Simulation summary

With r2SCAN, we obtain for AmClO3Ti (C2/m) a Bader volume averaged over Am sites of 18.2 Å3, a Bader volume averaged over Ti sites of 7.0 Å3, a Bader volume averaged over O sites of 13.7 Å3 and a Bader volume averaged over Cl sites of 27.6 Å3.
With r2SCAN, we obtain for Ta2Co3Rh3 (Pmmm) a Bader volume averaged over Ta sites of 12.4 Å3, a Bader volume averaged over Co sites of 11.6 Å3 and a Bader volume averaged over Rh sites of 15.9 Å3.
Calculations on Hf2P4ScZr (P2/m) with r2SCAN yield a Bader volume averaged over Sc sites of 10.4 Å3, a Bader volume averaged over Hf sites of 13.2 Å3, a Bader volume averaged over Zr sites of 13.6 Å3 and a Bader volume averaged over P sites of 23.8 Å3.
Calculations on Au2Cs5Pt (Pbam) with r2SCAN yield a Bader volume averaged over Cs sites of 42.2 Å3, a Bader volume averaged over Pt sites of 48.9 Å3 and a Bader volume averaged over Au sites of 51.5 Å3.